DFT results

When Bi at the fcc Au Σ7 (321)[-111] symmetric tilt GB (A = 0.95 nm² per solute) is calculated with r²SCAN (remark: this method missed its lab check), the energy change on moving the solute from a substitutional site in bulk Au to the most stable segregation site is -0.61 eV.